Computed values

formula  symmetry  case  functional  remark  result
orthorhombic ordered Hf0.5Ti0.5O2 (1 0 0)  Pca21  -  r2SCAN  with the H2O split  energy of adsorption of H2O at a metal or metalloid ion site -1.88 eV; cation-site adsorption energy of H2O relative to that of NH3 -0.27 eV
triclinic CoGa3(BO3)4 (4 1 1)  P-1  -  r2SCAN  -  energy of adsorption of H2O at a metal or metalloid ion site -1.65 eV; energy of adsorption of NH3 at a metal or metalloid ion site -2.22 eV; cation-site adsorption energy of H2O relative to that of NH3 0.58 eV
triclinic Ni37Os2O40 (0 0 1)  P-1  on: cation  r2SCAN+U  with the H2O split  energy of adsorption of H2O at a metal or metalloid ion site -0.99 eV; cation-site adsorption energy of CO relative to that of H2O -2.62 eV
monoclinic titanium(III) oxide (Ti2O3)  C2/c  (1 0 -1) surface, on: cation  r2SCAN+U  -  energy of adsorption of H2O at a metal or metalloid ion site -1.10 eV; energy of adsorption of NH3 at a metal or metalloid ion site -1.19 eV; cation-site adsorption energy of H2O relative to that of NH3 0.09 eV
wurtzite CdO  P63mc  (10-10) surface, on: cation  r2SCAN  with the H2O split  energy of adsorption of H2O at a metal or metalloid ion site -1.30 eV
TiO2  C2/m  (110) surface, on: cation  r2SCAN+U  -  energy of adsorption of H2O at a metal or metalloid ion site -0.91 eV; energy of adsorption of NH3 at a metal or metalloid ion site -1.18 eV; cation-site adsorption energy of H2O relative to that of NH3 0.26 eV
CaV3O4  Pmma  (001) surface, on: cation  r2SCAN+U  with the H2O split  energy of adsorption of H2O at a metal or metalloid ion site -0.69 eV; cation-site adsorption energy of CO relative to that of H2O -0.59 eV
tetragonal zinc molybdate (ZnMoO4)  I-4  (1 0 0) surface, on: cation  r2SCAN+U  -  energy of adsorption of H2O at a metal or metalloid ion site -0.81 eV; energy of adsorption of NH3 at a metal or metalloid ion site -1.21 eV; cation-site adsorption energy of H2O relative to that of NH3 0.40 eV
Cu2Ni4(TeO6)(TeO3)2  P-1  (001) surface  r2SCAN+U  -  energy of adsorption of H2O at a metal or metalloid ion site -0.93 eV; energy of adsorption of NH3 at a metal or metalloid ion site -1.52 eV
orthorhombic Ce7Y2Pt2Pa2O24 (1 2 3)  Immm  -  r2SCAN  with the H2O split  energy of adsorption of H2O at a metal or metalloid ion site -2.00 eV; cation-site adsorption energy of H2O relative to that of NH3 0.40 eV
cubic copper(I) perrhenate (CuReO4)  Fd-3m  (1 1 1) surface, on: cation  r2SCAN  -  energy of adsorption of H2O at a metal or metalloid ion site -0.33 eV; energy of adsorption of NH3 at a metal or metalloid ion site -0.51 eV; cation-site adsorption energy of H2O relative to that of NH3 0.18 eV
HfV2O7  R-3m  (01-12) surface  r2SCAN  -  energy of adsorption of H2O at a metal or metalloid ion site -1.54 eV; energy of adsorption of NH3 at a metal or metalloid ion site -1.65 eV; cation-site adsorption energy of H2O relative to that of NH3 0.11 eV